Calculated properties

We ran r2SCAN+rVV10 on K2MgPaS4 [#10] and found that its minimum Mg–S interatomic distance is 2.70 Å, its minimum Pa–S interatomic distance is 2.71 Å and its minimum K–S interatomic distance is 3.13 Å.